First-principles data

| Compound | Case | Theory | Rise of the Al (at 6.42 fs) [Å] | Rise of the Al (at 11.98 fs) [Å] | Rise of the Al (at 18.84 fs) [Å] | Rise of the Al (at 26.41 fs) [Å] | Rise of the Al (at 35.58 fs) [Å] | Rise of the Al (at 45.47 fs) [Å] |
|---|---|---|---|---|---|---|---|---|
| clean α-Al2O3(0001) surface | recoil ejection of Al from the surface, initial kinetic energy 24.06 eV on the highest Al atom (Al-O bonds to the surface: 3), velocity 50° from the outward normal at a random open azimuth, 1.37 nm² cell, 0 K, one trajectory | r2SCAN molecular dynamics | 0.54 | 1.01 | 1.54 | 2.03 | 2.55 | 3.03 |